{"formula": "AcB₄", "sg": "P4/mbm", "xc": "r2SCAN meta-GGA", "net transport spin polarization along the majority-spin direction [%]": 0.00, "minimum plasma energy ħω_p over all directions [eV]": 2.36, "maximum directional plasma frequency ωp,max [eV]": 3.26, "product of bulk resistivity and electron mean free path [10⁻¹⁶ Ω m²]": 40.1, "ρ0λ along the optimal transport axis [10⁻¹⁶ Ω m²]": 27.2, "ρλ along the worst axis [10⁻¹⁶ Ω m²]": 52.6}
{"formula": "K₃BaHf₂W₂O₁₂", "sg": "P-4m2", "xc": "r2SCAN meta-GGA", "net transport spin polarization along the majority-spin direction [%]": 0.00, "minimum plasma energy ħω_p over all directions [eV]": 2.66, "maximum directional plasma frequency ωp,max [eV]": 2.69, "product of bulk resistivity and electron mean free path [10⁻¹⁶ Ω m²]": 30.6, "ρ0λ along the optimal transport axis [10⁻¹⁶ Ω m²]": 30.3, "ρλ along the worst axis [10⁻¹⁶ Ω m²]": 30.8}
{"formula": "ScIn₄S₇", "sg": "C2/m", "xc": "r2SCAN+rVV10", "net transport spin polarization along the majority-spin direction [%]": 0.00, "root-mean-square band velocity at EF [10⁵ m/s]": 3.39, "minimum plasma energy ħω_p over all directions [eV]": 0.97, "product of bulk resistivity and electron mean free path [10⁻¹⁶ Ω m²]": 49.3, "ρ0λ along the optimal transport axis [10⁻¹⁶ Ω m²]": 30.7, "ρλ along the worst axis [10⁻¹⁶ Ω m²]": 147.1}
{"formula": "TaBeB", "sg": "P63/mmc", "xc": "r2SCAN meta-GGA", "net transport spin polarization along the majority-spin direction [%]": 0.00, "minimum plasma energy ħω_p over all directions [eV]": 2.87, "maximum directional plasma frequency ωp,max [eV]": 2.93, "product of bulk resistivity and electron mean free path [10⁻¹⁶ Ω m²]": 39.0, "ρ0λ along the optimal transport axis [10⁻¹⁶ Ω m²]": 37.5, "ρλ along the worst axis [10⁻¹⁶ Ω m²]": 39.8}